Calculations on a near-interface H_i at the GaN(0001)/Al2SiO5 interface (5.1 Å from interface 2 toward the GaN bulk, N-polar GaN(000-1) in contact with Al2SiO5, +1 charge state bonded to 1 N, -1 charge state bonded to 3 Ga) with TASK (remark: one site in one model; a metastable level in HSE06; the same calculation in HSE06 missed its lab check) yield an energy of the 0/-1 transition level relative to the valence-band edge of GaN of 1.42 eV.

With r2SCAN, we obtain for an Al vacancy near the interface of pseudomorphic Al0.5Ga0.5N on GaN(0001) (4.1 Å into Al0.5Ga0.5N from interface 1, Ga-face (0001) GaN against Al0.5Ga0.5N, site bonded to 4 N) (remark: one site in one model; one charge is only metastable; the defect moves or rebonds away from this site; not converged with the cell's size; the same calculation in HSE06 missed its lab check) an energy of the +4/+3 transition level relative to the valence-band edge of GaN of -0.44 eV.

Calculations on V_Ga near the SiO2/GaN interface on the polar faces of GaN (depth 3.3 Å in GaN, interface 1 = Ga-polar (0001) GaN meeting SiO2, 4 N nearest neighbours) with TASK (remark: one site in one model; a metastable level in HSE06; the defect moves or rebonds away from this site; a broken-symmetry spin state; the same calculation in HSE06 missed its lab check) yield an energy of the +2/+1 transition level relative to the valence-band edge of GaN of 0.10 eV.

With HSE06, we obtain for (V_N + F) near the interface of GaN(0001) with overlying Al2O3 (distance from interface 2 0.9 Å, within GaN, (000-1) N-face in contact with Al2O3) (remark: one site in one model; one charge is only metastable; this method missed its lab check) an energy of the +2/+1 transition level relative to the valence-band edge of GaN of 3.22 eV.

With r2SCAN, we obtain for S on N's site with added H near the interface of Si3N4 on the polar faces of GaN (3.9 Å into the GaN from interface 1, the Ga face, (0001), of GaN against Si3N4) (remark: one site in one model; one charge is only metastable; the same calculation in HSE06 missed its lab check) an energy of the +2/+1 transition level relative to the valence-band edge of GaN of 2.52 eV.